HSE run on monoclinic gallium sesquioxide, Ca(Ga)-In(Ga) complex, charge +1, spin 1, on the Ga site with 6 O at a mean 2.00 Å and the Ga site with 6 O at a mean 2.00 Å, about C1 symmetry, nucleus: O with 2 Ga at 1.90 to 2.07 Å and 1 Ca at 2.31 Å, 3.67 Å from the atom with the most spin finished: PAW-sphere p spin population of the atom = 0.674 electrons
r2SCAN ΔSCF on r2SCAN+rVV10 geometries run on NH2/H-terminated Si(100)-(2×1) (one of each per dimer, all NH2 on the same side of the dimer row), F atom (bonded to Si; 0.1 Å above the adsorbate-free surface's top heavy atom; one of 3 alike) of intact adsorbed SiF4, surface coverage 0.85 nm⁻² (remark: not checked against measurements) finished: F 1s binding energy shift relative to F bonded to Si in gas-phase SiF4 = -3.83 eV, F 1s binding-energy shift excluding final-state relaxation, relative to F bound to Si in gaseous SiF4 = -1.61 eV, final-state term of ΔBE(F 1s) vs. gas-phase SiF4 (reference F bonded to Si) = -2.22 eV
LAK on r2SCAN geometries run on amorphous In-Ga-Zn oxide (In:Ga:Zn = 5:1:3), O atom (bonded to 1 In, 1 Ga and 1 Zn; 2.73 Å from the defect) at interstitial H (charge -1; as a hydroxyl; nearest metals Ga at 2.3 Å, Zn at 2.4 Å, In at 2.7 Å, Zn at 2.8 Å and In at 2.9 Å) (remark: such values missed their lab check; a learned potential made the glass; it may ionize in a larger cell; metals trap two of the electrons, and in HSE06 such forms are almost never as stable as charge +1; includes a lasting rearrangement of the glass) finished: ¹⁷O QCC (C_Q) = 5.02 MHz
r2SCAN+rVV10 run on short-circuited Rh(111)/Hf0.5Zr0.5O2(111)/Rh(111) capacitor with the film in the ferroelectric Pca2_1 phase, 6 cation planes thick, ordered alloy, fcc Rh strained to fit the film, abrupt single-domain model, polarization counted from cubic fluorite, with 1/2 O removed and 1/2 F added for each outermost cation at its top interface, polarized toward the top interface, planes counted from the interface that the polarization points away from (remark: not checked against measurements) finished: out-of-plane polar cation–anion displacement in cation layer 1 = 0.14 angstrom, out-of-plane polar cation–anion displacement in cation layer 2 = 0.18 angstrom, out-of-plane polar cation–anion displacement in cation layer 3 = 0.17 angstrom, out-of-plane polar cation–anion displacement in cation layer 4 = 0.17 angstrom, out-of-plane polar cation–anion displacement in cation layer 5 = 0.17 angstrom
PBEsol on r2SCAN geometries run on zirconium interstitial in amorphous Ru72B28, optimized from starting points in the largest free-volume pockets, avg. over sites (remark: the same calculation in r2SCAN missed its lab check; a learned potential made the glass; some hops don't start from their lowest state; other atoms move most in some hops; single hops understate the barrier to diffusion) finished: minimum migration energy for one hop = 2.11 eV
r2SCAN on HSE06 geometries run on wurtzite gallium mononitride (P63mc), Sn(Ga)-F(i) complex, charge +1, spin 1/2, about C1 symmetry, nucleus: Ga with 4 N at 1.92 to 1.97 Å, 1.94 Å from the atom with the most spin finished: nuclear quadrupole coupling constant (NQCC) of gallium-69 = -15.9 MHz, local spin population from Voronoi analysis = -0.008 electrons
HSE run on V_O with added H near the a-La2O3/a-SiO2 interface, depth in a-La2O3 = 0.5 Å, relative to interface 1 (remark: one site in one model; this method missed its lab check) finished: isotropic Si-29 hyperfine coupling constant of the atom with the largest spin density, charge state 0 = -457.5 MHz
r2SCAN+rVV10 run on Gd-doped antipolar orthorhombic Pbca HfO2 with 6.25% Gd on the cation sites and 1.56% charge-compensating O vacancies on the O sites, Hf30Gd2O63 SQS supercell, one configuration, matched to the polar phase's (111) plane at -3% biaxial strain, own lowest-energy orientation finished: Gd effective coordination number = 6.8, average length of bonds to Gd = 2.288 angstrom, Hf effective coordination number = 6.6, average length of bonds to Hf = 2.106 angstrom, O effective coordination number = 3.4, average length of bonds to O = 2.111 angstrom
DLPNO-CCSD(T)/CBS//B3LYP-D4 plus ωB97M-V/SMD solvation with no outer waters and a literature proton hydration energy run on 2-electron reduction of [GeF2(OH)2(H2O)2] to [GeOF2]²⁻ in water with release of 3 H2O (remark: the same calculation in ωB97M-V/SMD missed its lab check; the method's mean absolute error on like measurements is 0.29 V) finished: standard-state reduction potential referenced to SHE = -0.72 V
rev-vdW-DF2 run on bare NiAl(110), ordered monolayer of the phosphonic acid C12H24F3O3P (R-PO(OH)2 → RPO3H* + ½ H2, R = 12,12,12-trifluorododecyl) (remark: not checked against measurements; a small difference, which magnifies errors) finished: ΔE per added molecule (2.89 → 3.46 molecules/nm², ΔE < 0 favorable) = -3.0 eV, ΔE per added molecule (3.46 → 4.33 molecules/nm², ΔE < 0 favorable) = -3.6 eV
BEEF-vdW on rev-vdW-DF2 geometries run on bare Pt(111), ordered monolayer of the alkyne C12H5F17 (R-C≡CH → RCC* + ½ H2, R = 1H,1H,2H,2H-perfluorodecyl), 3 molecules per nm², 1 per cell (remark: not checked against measurements) finished: reaction energy per molecule relative to the uncoated surface and gas-phase molecules (negative = favorable) = -1.64 eV, substrate work function before coating = 5.92 eV
HSE run on monoclinic hafnium(IV) oxide (P21/c), Zr(Hf)-Cu(i) complex, charge +2, spin 1/2, about C1 symmetry, nucleus: Hf with 7 O at 2.04 to 2.23 Å and 1 Cu at 2.55 Å, 2.55 Å from the atom with the most spin, the lower in isotropic coupling's size of 2 such (remark: hardly checked against measurements for such a metal; the isotropic part lacks core polarization) finished: isotropic hyperfine coupling constant of ¹⁷⁷Hf = -5.48 MHz, dipolar ¹⁷⁷Hf hyperfine coupling constant T (A∥ = a_iso + 2T) = -0.31 MHz